Computed values

crystal; space group; case; functional; remark; result
SrBa; Pm-3m; K incorporated on the Ba sublattice (KBa), sublattice concentration 1/16; DFT (PBE); -; electronic density of states near the Fermi level (within about 0.4 eV) 1.497 states/eV per atom
AlCo2Cr; Fm-3m; Mn incorporated on the Cr sublattice (MnCr), sublattice concentration 1/8; DFT (PBEsol); -; "electronic density of states near the Fermi level (within about 0.4 eV) 0.857 states/eV per atom; spin polarisation near the Fermi level 85.51 %; total magnetic moment per cell 25 μB; maximum spin magnetic moment on a single atom 2.849 μB"
Ni2LaP2; I4/mmm; -; DFT (PBE); -; electronic density of states near the Fermi level (within about 0.4 eV) 0.470 states/eV per atom
GaInNAs; R3m; -1% biaxial strain in the (0001) plane, indexed on the ordered cell; DFT (PBE); -; electronic density of states near the Fermi level (within about 0.4 eV) 0.093 states/eV per atom
SrBaSi4; P2/m; As incorporated on the Si sublattice (AsSi) (site 1 of 2), sublattice concentration 1/16; DFT (PBE); -; electronic density of states near the Fermi level (within about 0.4 eV) 0.311 states/eV per atom
AuAlGa4In2Sb8; Cm; -; DFT (PBEsol); -; electronic density of states near the Fermi level (within about 0.4 eV) 0.237 states/eV per atom
Ga3P2Sb; P3m1; Zn incorporated on the Ga sublattice (ZnGa) (next to 4 P), 8.33% Zn doping; DFT (PBEsol); -; electronic density of states near the Fermi level (within about 0.4 eV) 0.087 states/eV per atom
NbHf3N4; Pm-3m; neutral N vacancy defect (VN) (next to 4 Hf and 2 Nb), 32-atom simulation cell; DFT (PBE); -; electronic density of states near the Fermi level (within about 0.4 eV) 0.351 states/eV per atom
WNbS2Se2; P3m1; neutral W vacancy defect (VW), 24-atom simulation cell; GFN1-xTB (tight binding); -; electronic density of states near the Fermi level (within about 0.4 eV) 0.814 states/eV per atom
NbSSe; P-6m2; -; DFT-LDA; doubtful; electronic density of states near the Fermi level (within about 0.4 eV) 0.704 states/eV per atom
Si2CGe; Pmn21; B incorporated on the C sublattice (BC), 12.5% B doping; DFT (PBEsol); -; electronic density of states near the Fermi level (within about 0.4 eV) 0.101 states/eV per atom
Cd2SSe; R-3m; As substituting for S, 25% As; DFT (PBE); -; electronic density of states near the Fermi level (within about 0.4 eV) 0.233 states/eV per atom